P63/mmc Na3Sb(10-10) on I-42m Cu2ZnGeS4(103) | r²SCAN+rVV10 with HSE06 band edges | valence band discontinuity ΔEv (positive if higher in Na3Sb): 0.687 eV | conduction band discontinuity ΔEc (positive if higher in Na3Sb): -0.0869 eV
Mn2Fe3Al3 (Immm) | r2SCAN | mass per unit volume: 5.66 g/cm^3 | formation energy with respect to competing phases: 63 meV atom⁻¹ | cohesive energy: 4.10 eV/atom | DOS at the Fermi level: 0.48 per eV per atom
RuAl(110) on Mg-ended KMgF3(001) (cubic perovskite structure) | r²SCAN+rVV10 (remark: this method failed a lab check: a work of adhesion's change between two substrates) | separation work: 0.520 J m-2 | Wad (capped at 2γ_metal): 0.520 J m-2 | contact angle (CA): 144 degrees
GaAs(100) with a HoN(100) overlayer, lattice match 2 | r²SCAN+rVV10 | ideal work of separation (W_sep): 1.24 J m-2 | shortest interfacial contact distance: 1.94 angstrom | interfacial dipole shift: -1.61 eV